| crystal | case | method | remark | result |
|---|---|---|---|---|
| Ru(EtCp)2 adsorbed on bare Ti(0001) | adsorbed as the whole molecule, 0.84 per square nanometre | r2SCAN+rVV10 | partly dissociated, with a bond stretched by over 18%; may include a change of the slab's magnetic state; the slab's magnetism is unchecked; the slab's magnetism is probably much exaggerated; at best metastable, as a reacted form is lower in r2SCAN+rVV10 | Δφ upon adsorption -1.10 eV; absolute net spin population of the adsorbate from Hirshfeld analysis 0.59 μ_B |
| Al(N(CH₃)₂)(CH₃) adsorbate on Al₃Ta(110) with Al termination | - | rev-vdW-DF2 | - | ΔΦ (after minus before adsorption) at one adsorbate per 1.4 nm² -0.36 eV; top harmonic vibrational frequency of the adsorbed species 2993 cm^-1 |
| atomic H adsorbed on Al-terminated θ-CuAl2(001) precovered with 9.6 Cl per nm² | 1.46 nm² cell | rev-vdW-DF2 | the surface itself rearranges; the layer has a lower arrangement that the search missed; may include a further rebuilding of the surface | work function shift upon adsorption -0.01 eV; top harmonic vibrational frequency of the adsorbed species 1160 cm^-1 |
| Si₂H₆ on an otherwise clean Mo(110) surface | adsorbed as the whole molecule, 0.89 per square nanometre | r2SCAN+rVV10 | partly dissociated, with a bond stretched by over 18%; at best metastable, as a reacted form is lower in r2SCAN+rVV10 | Δφ upon adsorption -0.24 eV |